Calculated properties

Ti3WCo8 [No. 160]
functional: DFT-r2SCAN
remark: doubtful: it includes the strain energy of another functional's geometry
energy of formation: 0.0 eV per atom

Au2In [No. 194]
functional: RPBE
remark: doubtful: it includes the strain energy of another functional's geometry
energy of formation: -0.1 eV per atom

TaWTe4 [No. 187]
functional: MACE-MPA-0 (machine-learned potential)
remark: doubtful: it includes the strain energy of another functional's geometry
energy of formation: -0.2 eV per atom

NaSbTe2 [No. 156]
functional: DFT-PBEsol
energy of formation: -0.3 eV per atom

ordered LiTa0.5Nb0.5O3 [No. 123]
functional: DFT (LDA)
energy of formation: -2.8 eV per atom

MoNbCN [No. 160]
functional: DFT (LDA)
remark: doubtful: it includes the strain energy of another functional's geometry
energy of formation: -0.6 eV per atom

Nb3Cr3Ga2 [No. 25]
functional: optB88-vdW
remark: doubtful: it includes the strain energy of another functional's geometry
energy of formation: 0.0 eV per atom

Zn2Sn2GeO8 [C2/m]
functional: MACE-MPA-0 (machine-learned potential)
energy of formation: -1.7 eV per atom

Mn9PtNi2 [No. 123]
functional: DFT (LDA)
remark: not the ground state; doubtful: it includes the strain energy of another functional's geometry
energy of formation: 0.0 eV per atom

TiTaAl6 [No. 123]
functional: DFT-r2SCAN
energy of formation: -0.4 eV per atom

CdSiO2 [P-6m2]
functional: MACE-MPA-0 (machine-learned potential)
remark: doubtful: it includes the strain energy of another functional's geometry
energy of formation: -1.5 eV per atom

ordered AlP0.5Sb0.5 [No. 160]
functional: DFT-PBEsol
energy of formation: -0.3 eV per atom

ScCrInC [P-6m2]
functional: DFT-PBEsol
energy of formation: -0.3 eV per atom

BaNi2Cr2O8 [No. 1]
functional: PBE+U
energy of formation: -1.9 eV per atom

W2CoNiSi2 [No. 166]
functional: DFT-PBEsol
energy of formation: 0.1 eV per atom

La7Co4Ni12 [I-42m]
functional: DFT-PBE
energy of formation: -0.3 eV per atom

SnSi5Ge6 [No. 8]
functional: AM05
remark: doubtful: it includes the strain energy of another functional's geometry
energy of formation: 0.0 eV per atom

SrPd2As2 [I4/mmm]
functional: MS2
energy of formation: -0.8 eV per atom

K4SnTe4 [P-43m]
functional: DFT-r2SCAN
remark: doubtful: it includes the strain energy of another functional's geometry
energy of formation: -0.9 eV per atom

TiNbSi4 [No. 38]
functional: DFT-PBE
remark: doubtful: it includes the strain energy of another functional's geometry
energy of formation: -0.5 eV per atom

HfNb5N6 [P-6m2]
functional: DFT-PBEsol
energy of formation: -1.4 eV per atom

ordered SnHf0.5Zr0.5O3 [No. 225]
functional: DFT-PBEsol
energy of formation: -2.5 eV per atom

CuGaO2 [No. 99]
functional: PBE+D3(BJ)
energy of formation: -0.7 eV per atom

Th2AlH4 [I4/mcm]
functional: vdW-DF-cx
remark: doubtful: it includes the strain energy of another functional's geometry
energy of formation: -0.5 eV per atom

InLiTe [Pnma]
functional: DFT (LDA)
remark: doubtful: it includes the strain energy of another functional's geometry
energy of formation: -0.6 eV per atom

Al3Ta3As8 [No. 174]
functional: PET-OMat-S (machine-learned potential)
energy of formation: 0.1 eV per atom

ordered CdS0.25Se0.25Te0.5 [No. 25]
functional: DFT-PBEsol
remark: doubtful: it includes the strain energy of another functional's geometry
energy of formation: -0.3 eV per atom

BeTe [No. 216]
functional: PET-OMAD-S (machine-learned potential)
energy of formation: -0.4 eV per atom

Mg5Sn2O7 [No. 12]
functional: SevenNet-0 (machine-learned potential)
energy of formation: -2.2 eV per atom

KFeZr2F11 [C2/m]
functional: PBE+U
energy of formation: -3.7 eV per atom

ordered Rb0.5Li1.5O [No. 164]
functional: DFT-PBE
energy of formation: -1.4 eV per atom

ordered SrZr0.5Hf0.5O3 [No. 38]
functional: TPSS
remark: doubtful: it includes the strain energy of another functional's geometry
energy of formation: -3.4 eV per atom